First-principles data

orthorhombic zirconium(IV) oxide (space group Pca2_1) by r²SCAN (remark: without LO-TO splitting) => highest Γ-point phonon frequency 724 cm-1; vs observed: ZrO2 (monoclinic, P21/c): highest zone-centre phonon 757 cm⁻¹ (highest Raman-active mode, Raman spectroscopy)
orthorhombic Ta2O3(C2O4)2 (space group Cmmm) by r²SCAN+D4 (remark: without LO-TO splitting) => highest Γ-point phonon frequency 1751 cm-1